{"formula": "rhombohedral intermetallic ZrNb2Mn9", "sg": "R-3m", "xc": "r2SCAN meta-GGA", "Drude plasma energy ħΩ_p [eV]": 1.18, "√⟨v_F²⟩ [×10⁵ m/s]": 1.16, "electrical resistivity times electron MFP [×10⁻¹⁶ Ω m²]": 45.0, "ω_p,min [eV]": 1.06, "highest plasma frequency ω_p in any direction [eV]": 1.23, "ρλ along the most favorable axis [×10⁻¹⁶ Ω m²]": 41.8}